Calculated properties

When an O atom (bonded to 2 Ga and 1 Zn; 2.97 Å from the defect) at interstitial H (charge -1; as H on metal; nearest metals Ga at 1.6 Å, Zn at 2.2 Å, Zn at 2.8 Å, Ga at 2.9 Å and Ga at 3.0 Å) in amorphous GaZnO_x (Ga/Zn = 5/1) is calculated with LAK on r2SCAN geometries (remark: such values missed their lab check; a learned potential made the glass; usually not the lowest form at this charge), the ¹⁷O quadrupole coupling constant (C_Q) is 5.27 MHz.
We ran LAK on r2SCAN geometries on an O atom (bonded to 2 Ga and 2 Zn at 1.85 to 2.11 Å) in amorphous GaZnO_x (Ga/Zn = 2/1) (quenched structure 7, no defects) (remark: such values missed their lab check; a learned potential made the glass) and found that its ¹⁷O quadrupole coupling constant (C_Q) is 2.97 MHz.